Calculated properties

tetragonal (P42/nmc) HfO2 with Y on 3.12% of the cation sites, Sc on 3.12% of the cation sites and compensating vacancies on 1.56% of the O sites (stress-free, one quasi-random Hf30YScO63 cell) was studied in r²SCAN+rVV10 (remark: this method missed its lab check; the tetragonal cell is distorted, and is tetragonal only on average), where its ⟨ε^S⟩, static relative permittivity equals 36.4, its smallest principal component of the clamped static dielectric tensor equals 19.3, its ε_2^S (static, ε_1^S ≤ ε_2^S ≤ ε_3^S, principal values) equals 40.8 and its greatest principal value of the static relative permittivity tensor at zero strain change equals 49.3.
tetragonal (P42/nmc) Hf0.5Zr0.5O2 with La on 6.25% of the cation sites and compensating vacancies on 1.56% of the O sites (clamped to the polar phase's (111) plane at -3% biaxial strain, in its own lowest orientation, one quasi-random Hf15Zr15La2O63 cell) was studied in DFT-r2SCAN (remark: the same calculation in r2SCAN+rVV10 missed its lab check; the tetragonal cell is distorted, and is tetragonal only on average; functionals disagree widely), where its ⟨ε^S⟩, static relative permittivity equals 33.2, its static permittivity normal to the film at fixed strain, with its fourfold axis at about 55° to the film's normal equals 36.7, its smallest principal component of the clamped static dielectric tensor equals 16.7, its ε_2^S (static, ε_1^S ≤ ε_2^S ≤ ε_3^S, principal values) equals 32.6 and its greatest principal value of the static relative permittivity tensor at zero strain change equals 50.3.
Within r²SCAN+rVV10, tetragonal (P42/nmc) Hf0.5Zr0.5O2 with Ba on 3.12% of the cation sites and compensating vacancies on 1.56% of the O sites (clamped to the polar phase's (001) plane at 0% biaxial strain, in its own lowest orientation, one quasi-random Zr16Hf15BaO63 cell) (remark: this method missed its lab check; the tetragonal cell is distorted, and is tetragonal only on average) is found to have a ⟨ε^S⟩, static relative permittivity of 34.0, a strain-clamped static relative permittivity normal to the film, fourfold axis perpendicular to the film normal of 34.3, a smallest principal component of the clamped static dielectric tensor of 32.0, an ε_2^S (static, ε_1^S ≤ ε_2^S ≤ ε_3^S, principal values) of 33.6 and a greatest principal value of the static relative permittivity tensor at zero strain change of 36.4.
Within DFT-r2SCAN, Be-doped, O-deficient tetragonal Hf0.5Zr0.5O2 (P42/nmc) with Be on 3.12% of cation sites and compensating vacancies on 1.56% of O sites (epitaxial constraint: polar phase (001), biaxial strain 0%, orientation of lowest energy for this phase, 1 SQS, Zr16Hf15BeO63) (remark: the same calculation in r2SCAN+rVV10 missed its lab check; the tetragonal cell is distorted, and is tetragonal only on average) is found to have a ⟨ε^S⟩, static relative permittivity of 33.9, a strain-clamped static relative permittivity normal to the film, fourfold axis perpendicular to the film normal of 39.5, a smallest principal component of the clamped static dielectric tensor of 19.4, an ε_2^S (static, ε_1^S ≤ ε_2^S ≤ ε_3^S, principal values) of 39.1 and a greatest principal value of the static relative permittivity tensor at zero strain change of 43.0.
the rutile phase of TiO2 (single-domain (001) film, -0.5% epitaxial strain, P42/mnm phase, parent rutile axes a ≤ b, T = 0 K, fixed strain) was studied in DFT (LDA) (remark: the same calculation in r2SCAN+rVV10 missed its lab check; functionals disagree over twofold along one direction; undoped rutile TiO2 comes out much too soft), where its average total (electronic + ionic) dielectric constant equals 213, its static dielectric constant perpendicular to the film equals 290, its static ε_r (E ∥ a) equals 175, its b-axis static dielectric constant equals 175 and its static dielectric constant along c equals 290.
Hf0.25Zr0.75O2 (Pca2₁) doped with Ge at 3.12% of the cation sublattice (fully relaxed, single Zr24Hf7GeO64 SQS) was studied in r²SCAN+rVV10, where its ⟨ε^S⟩, static relative permittivity equals 24.4, its clamped static relative permittivity along a (long axis) equals 20.5, its ε_b at fixed strain (static) equals 26.4 and its static k value along the polar c axis at fixed strain equals 26.3.
Within DFT (LDA), aluminum-doped ZrO2, monoclinic P21/c polymorph, 18.8% cation-site substitution, 4.69% of O sites vacant as compensation (fully relaxed, single Zr26Al6O61 SQS) is found to have a ⟨ε^S⟩, static relative permittivity of 19.2, a smallest principal component of the clamped static dielectric tensor of 17.0, an ε_2^S (static, ε_1^S ≤ ε_2^S ≤ ε_3^S, principal values) of 19.7 and a greatest principal value of the static relative permittivity tensor at zero strain change of 20.8.
P42/nmc Hf0.5Zr0.5O2 containing 3.12% uncompensated V_O per O site (epitaxial constraint: polar phase (001), biaxial strain 0%, orientation of lowest energy for this phase, 1 SQS, Hf16Zr16O62) was studied in DFT-PBEsol (remark: the same calculation in r2SCAN+rVV10 missed its lab check), where its ⟨ε^S⟩, static relative permittivity equals 74.8, its strain-clamped static relative permittivity normal to the film, fourfold axis perpendicular to the film normal equals 105.0, its smallest principal component of the clamped static dielectric tensor equals 19.0, its ε_2^S (static, ε_1^S ≤ ε_2^S ≤ ε_3^S, principal values) equals 99.3 and its greatest principal value of the static relative permittivity tensor at zero strain change equals 106.0.